DFT results

compound; symmetry; system; functional; remark; electronic density of states near the Fermi level (within about 0.4 eV) [states/eV per atom]
HfPt₃Se₈; #164; neutral platinum vacancy (VPt) (site 2 of 2), supercell size: 36 atoms; r²SCAN+D3(BJ); -; 0.298
Mg₅GaSn; #123; neutral gallium-on-tin antisite defect (GaSn), supercell size: 28 atoms; GGA-PBEsol; -; 0.317
WP2; C2/m; -; HISS; -; 0.198
Ca₂Cu₃ZnGa₄; #115; tin atom occupying a gallium lattice site (SnGa) (site 3 of 3), 1-in-16 replacement; HSE; doubtful: the cells may differ in a second way, such as a distortion that only some of them made, so their differences needn't come from the stated change; 0.331
Y₂Ni₁₂P₇; #174; -; GGA-PBEsol; -; 0.527
A15 Nb₃In; -; lead atom occupying an indium lattice site (PbIn), 1-in-8 replacement; r²SCAN; -; 1.235
NiCu₆Zn; #123; -; WC; -; 0.369
SrAuZnSi₂; #119; neutral gold vacancy (VAu), supercell size: 25 atoms; GGA-PBEsol; -; 0.262